Crystal & Space group & System & Functional & Result & measured \\
\hline
K2AgNbS4 (potassium silver niobium sulfide) & Fddd & - & r2SCAN+rVV10, without spin-orbit coupling, averaged at 300 K, over all directions & direction-averaged hole mass 1.36 m_e & - \\
LiBi4S7 (lithium bismuth sulfide) & C2/m & (20-3) slab & r2SCAN+rVV10 & specific surface energy 0.32 J m-2 & - \\
intermetallic RhPb2 & I4/mcm & - & DFT (r2SCAN) & shear modulus G 34 GPa; elastic modulus 90 GPa & - \\
intermetallic TiCoCu2 & Pmmn & - & DFT (r2SCAN) & cell volume per atom 12.1 Å³/atom & - \\
potassium perrhenate & I41/a & - & DFT (r2SCAN) & shear modulus G 14 GPa; elastic modulus 35 GPa & - \\
Cu2ZnSnSe3S & P1 & - & DFT (r2SCAN) & shear modulus G 28 GPa; elastic modulus 74 GPa & - \\
NaPd2GaSe4 (sodium palladium gallium selenide) & I-42d & - & hybrid DFT (HSE06) & cell volume per atom 28.7 Å³/atom & - \\
intermetallic TiWFe4Al2(001) slab & P4/mmm & no spin & DFT (r2SCAN) & specific surface energy 3.44 J m-2 & - \\
TlCrTeO6 & P-31c & - & DFT (r2SCAN) & total magnetic moment per atom 0.00 Bohr magnetons per atom & - \\
scandium aluminate & P63cm & - & DFT (r2SCAN) & incompressibility 204 GPa & ScAlO3 (orthorhombic perovskite, Pnma): bulk modulus 218 GPa (298 K) \\
LiMoO2(AsO4) & Pna21 & - & r2SCAN+rVV10 & incompressibility 79 GPa & - \\
CsY30N30 (cesium yttrium nitride) & Fmmm & - & r2SCAN+rVV10 & ρ 5.25 g/cm^3; E_compound − E_competing phases 85 meV per atom; crystal binding energy relative to isolated atoms 6.43 eV per atom; total density of states (TDOS) at EF 0.08 per eV per atom & - \\